Simulation summary

K₂Mg₂SbBi [P4mm] was studied in GGA-PBEsol, where its effective mass of electrons equals 0.10 m_e.

Within r2SCAN+rVV10, CaPb₂Br₅Cl [Cm] is found to have an effective mass of electrons of 0.57 m_e.

Within PBEsol+D3(BJ), CsNa₂BiBr₆ [R3] is found to have an effective mass of electrons of 1.05 m_e.

Within r²SCAN, YLu₂TaO₇ [Cmcm] (remark: doubtful) is found to have an effective mass of electrons of 1.19 m_e.